Computed values

At the r2SCAN level, Ir<sub>4</sub>Mg<sub>3</sub>Si (I4/mmm, No. 139) shows a ΔE<sub>f</sub> of -0.5 eV/atom.
According to r2SCAN, SnSc<sub>5</sub>S<sub>4</sub> (I4/m, No. 87) has a ΔE<sub>f</sub> of -1.8 eV/atom.
According to r2SCAN, Sc4RuCu2Zn (R-3m) has a ΔE<sub>f</sub> of -0.4 eV/atom.
At the r2SCAN level, PdNi<sub>5</sub>SbTe<sub>2</sub> (I4mm, No. 107) shows a ΔE<sub>f</sub> of -0.2 eV/atom.
At the r2SCAN level, K<sub>2</sub>BrClF<sub>8</sub> (Immm, No. 71) shows a ΔE<sub>f</sub> of -1.6 eV/atom.
According to r2SCAN, Zr2Ti4Zn3N3 (C2/c) has a ΔE<sub>f</sub> of -1.2 eV/atom.
At the r2SCAN level, Rh<sub>3</sub>CaAs<sub>2</sub> (C2/m, No. 12) shows a ΔE<sub>f</sub> of -0.8 eV/atom.
At the r²SCAN+rVV10 level, Ce<sub>2</sub>PI<sub>2</sub> (P-3m1, No. 164) shows a ΔE<sub>f</sub> of -1.7 eV/atom.